Simulation summary

* (101) surface of α-cristobalite SiO2 with 4.9 Q³ silanols/nm², band of the O-H stretch of OH bonded to Si (the lower in wavenumber of 2 such; one mode per cell) at the reacting site after the step O-Hf(C5H5)(NMe2)2* → O-HfH(C5H5)(NMe2)* + MeN=CH2 (earlier: HfCp(NMe2)3 binds at O-H and loses NMe2 as HNMe2), 1.6 nm² per periodic cell: r2SCAN+rVV10 (remark: the product may have lower forms) mean bond distance of the stretching bonds 0.975 Å, Cartesian interatomic force constant along the bond 42.1 eV/Å²
* bare Si(100), with buckled dimers (p(2×2)), band of the symmetric C-H stretch of CH3 bonded to N (the higher in wavenumber of 2 such; one mode per cell) at the reacting site after the step Hf(NEtMe)4 → Hf(NEtMe)3* + NEtMe*, 1.2 nm² cell: rev-vdW-DF2 (remark: the product may have lower forms) mean bond distance of the stretching bonds 1.106 Å